Calculated properties

r2SCAN + spin-orbit coupling predicts that triclinic potassium peroxodisulfate (P-1) has a r²SCAN energy gap with spin-orbit interaction of 4.63 eV.